Computed values

Within DFT-PBEsol, rock-salt InAs (space group Fm-3m) is found to have a DOS within ~0.2 eV of E_F of 0.563 states/eV per atom and an average v_F of 8.488 10⁵ m/s.
Within optB86b-vdW, β-Ti is found to have a DOS within ~0.2 eV of E_F of 2.202 states/eV per atom and an average v_F of 3.065 10⁵ m/s.
Within DFT-PBE, CsCl-type TaMo is found to have a DOS within ~0.2 eV of E_F of 0.632 states/eV per atom and an average v_F of 7.494 10⁵ m/s.
Within DFT (r2SCAN), ZrCrN₂ (space group R-3m, #166) (at 6 GPa) is found to have a DOS within ~0.2 eV of E_F of 0.184 states/eV per atom, an average v_F of 7.304 10⁵ m/s, a spin polarization near the Fermi level of -81.73 % and a highest spin magnetic moment among all atomic sites of 2.350 Bohr magnetons.